{"formula": "the gas-phase protolysis RuH2Cl2 + H2 → RuH3Cl + HCl", "xc": "ωB97M-V on a saddle from the learned potential OrbMol-v2", "remark": "not checked against measurements; DFT didn't confirm this saddle", "relative electronic energy of the TS, triplet path, referenced to infinitely separated reactants [kJ mol⁻¹]": 173.0}
{"formula": "gas-phase oxidative addition Ru(CH3)Cp(CO) + CH4 → RuH(CH3)2Cp(CO)", "xc": "PW6B95-D3(BJ) on a saddle from the learned potential OrbMol-v2", "remark": "not checked against measurements; DFT didn't confirm this saddle", "ΔEel(separated reactants → TS) for step 1 of 2 on the singlet potential energy surface [kJ mol⁻¹]": -12.3}
{"formula": "oxidative addition reaction Ir(CH2CHCH2)(CO)3 + H2 → IrH2(CH2CHCH2)(CO)3 in the gas phase", "xc": "r2SCAN-D4 on a saddle from the learned potential OrbMol-v2", "remark": "not checked against measurements; DFT didn't confirm this saddle", "ΔEel(separated reactants → TS) for step 1 of 2 on the singlet potential energy surface [kJ mol⁻¹]": 62.8, "ΔEel(separated reactants → TS) for step 2 of 2 on the singlet potential energy surface [kJ mol⁻¹]": 54.0}